Calculated properties

CF4 on clean Pt(111), 0.94 intact molecules per nm² / r2SCAN+rVV10 / smallest interatomic distance between non-bonded adsorbate F and surface Pt atoms 3.21 Å / largest C-F bond length change, adsorbed minus free molecule 0.002 Å